Calculated properties

Q: What does r²SCAN give for Pd₈In₂As (space group P4/mmm, no. 123)?
A: The Pd–As nearest-neighbor distance is 2.50 Å, the Pd–In nearest-neighbor distance is 2.82 Å and the d_NN(Pd–Pd) is 2.82 Å.

Q: What does r²SCAN give for La₆RhIr₂Au (space group R3, no. 146)?
A: The ρλ along the worst axis is 39.0 ×10⁻¹⁶ Ω m².

Task: estimate the r²SCAN result for V2Mo3Cr2 (space group C2/m).
Answer: average Bader volume of V 11.3 Å³, average Bader volume of Mo 16.5 Å³ and average Bader volume of Cr 13.4 Å³

Q: What does r²SCAN give for La₃Ni₂Pd₂Ge₄ (space group Immm, no. 71)?
A: The number of 5d electrons per lanthanum atom in filled states is 2.0, the centre of gravity of the occupied La 5d states with respect to the Fermi energy is -2.51 eV, the number of 4f electrons per lanthanum atom in filled states is 0.2, the centre of gravity of the occupied La 4f states with respect to the Fermi energy is -1.79 eV, the number of 3d electrons per nickel atom in filled states is 8.9 and the centre of gravity of the occupied Ni 3d states with respect to the Fermi energy is -1.93 eV.